First-principles data

[HSE06] Pb₄CdTeS₄ (Immm, #71) (remark: doubtful: the cell and its end members may not have kept one structure): formation energy referenced to the Immm phases of Pb₄CdTe₅ and Pb₄CdS₅ = 34.64 meV atom⁻¹